1. (101)-oriented body-centered tetragonal C surface, 8.6 Å thick hydrogen-passivated film: LDA E_surf with the bulk solid and H2 molecules as reference states -0.732 J m-2
2. Cl3Cr, ultrathin sheet: PBEsol max. atomic spin moment m_s 2.697 μ_B
3. monoclinic GeSi7Sn4 in Pm, #6, neutral Si vacancy (site 5 of 7), 24-atom supercell, elemental reference states: PET-OMat-S (machine-learned potential) formation energy 1.78 eV
4. InGaAl2N4 in Pm, neutral In vacancy, 32-atom cell, from the pure elements: PBE+D3 (remark: doubtful: it includes the strain energy of another functional's geometry) formation energy 5.36 eV
5. (010)-oriented monoclinic ordered MgSe0.75Te0.25 surface in Cm, #8, 10.7 Å thick film: PBEsol valence band maximum below the vacuum level 5.96 eV
6. trigonal PtSTe in P-3m1, #164, neutral Pt vacancy (next to 6 Te), 24-atom supercell: r2SCAN mean density of states in a window of roughly ±0.4 eV centred on E_F 0.236 states/eV per atom
7. orthorhombic BaHf2O6Pb in Pmm2, #25, neutral Ba self-interstitial, 30-atom supercell, elemental reference states: SevenNet-0+D3(BJ) (machine-learned potential) (remark: doubtful) formation energy 1.39 eV
8. (100)-oriented orthorhombic Al2GaPtRu2 surface in Cmmm, #65, 8.5 Å thick film: r2SCAN+rVV10+SOC (remark: doubtful: it includes the strain energy of another functional's geometry) γ_surf 2.48 J m-2
9. (001)-oriented FeSi-type CoSi surface, 4.4 Å thick film: WC (remark: doubtful: it includes the strain energy of another functional's geometry) γ_surf 2.37 J m-2
10. hexagonal MoSe4Ta in P-6m2, #187, S-on-Se substitution (next to 3 Mo), 1 out of 16: MACE-MPA-0 (machine-learned potential) (remark: doubtful: it includes the strain energy of another functional's geometry) substitution energy E_sub -0.19 eV
11. (11-20)-oriented rhombohedral AsBiGaIn surface in R3m, #160, 4.4 Å thick film: r2SCAN (remark: doubtful: it includes the strain energy of another functional's geometry) γ_surf 0.37 J m-2
12. monoclinic HfS4V in P2/m, #10, ultrathin sheet, number of layers: 2: PBE+D3(BJ) cleavage energy E_cl 0.53 J m-2
13. rhombohedral AuSbTe2 in R3m, #160: PBEsol mean density of states in a window of roughly ±0.2 eV centred on E_F 0.572 states/eV per atom
14. (100)-oriented polar orthorhombic O2Zr surface, 5.2 Å thick film: r2SCAN valence band maximum below the vacuum level 7.67 eV
15. SrZn13 in Fm-3c, neutral Zn interstitial, 28-atom cell, Sr-rich: PBE (remark: doubtful: it includes the strain energy of another functional's geometry) formation energy 3.86 eV
16. monoclinic ordered BaHf0.5Zr0.5S3 in P2_1/c, #14: PBEsol harmonic average of the effective mass of holes over crystal directions 0.337 m_0, ΔH_mix relative to BaZrS3 (Pnma) and BaHfS3 (Pnma) -0.406 meV per atom
17. D022-Ga3Ti: WC mean density of states in a window of roughly ±0.2 eV centred on E_F 0.362 states/eV per atom, average v_F 5.497 10⁵ m/s
18. antifluorite Li2S in Fm-3m, neutral Li vacancy, 48-atom cell, S-rich: SevenNet-0 (machine-learned potential) formation energy -0.04 eV
19. (100)-oriented orthorhombic Cd3S2Se surface in Imm2, #44, 10.4 Å thick film: HSE06@PBE calculated direct band gap 2.289 eV
20. (010)-oriented orthorhombic HfO2 surface in P2_12_12, #18, 5.1 Å thick film: PET-MAD-S 1.6 (machine-learned potential) γ_surf 2.81 J m-2
21. monoclinic MoTe2, ultrathin sheet, 1L: SevenNet-0 (machine-learned potential) (remark: doubtful: it includes the strain energy of another functional's geometry) enthalpy of formation -0.35 eV/atom
22. rhombohedral C2NbTi in R-3m, #166: MACE-MPA-0 (machine-learned potential) cell volume per atom 10.8 A^3/atom
23. tetragonal Li3Se2TeTl in P4/mmm, #123: PET-MAD-S 1.6 (machine-learned potential) elastic Debye temperature θ_D 219.1 K
24. MgCuAl2 in Cmcm, neutral Cu vacancy, 32-atom cell, from the pure elements: LDA (remark: doubtful: it includes the strain energy of another functional's geometry) formation energy 1.30 eV